Calculated properties

tetragonal ordered Ga0.75Al0.25Sb (P-4m2, #115), neutral F in an interstitial position, supercell of 32 atoms by N12 → computed gap between filled and empty levels 0.000 eV
trigonal ordered MoS1.5Te0.5 (P-3m1, #164), neutral antisite Te on the S sublattice (site 2 of 3), supercell of 36 atoms by rev-vdW-DF2 → computed gap between filled and empty levels 0.079 eV
monoclinic ordered Sn0.375Ge0.0625Si0.5625 (Cm, #8), neutral Si vacancy (site 7 of 9), supercell of 48 atoms by DFT-r2SCAN → computed gap between filled and empty levels 0.000 eV
tetragonal Ag2CdGeTe4 (I-42m, #121), Sn dopant on a Ge site, substitution level 1/4 by DFT-PBEsol → computed gap between filled and empty levels 0.000 eV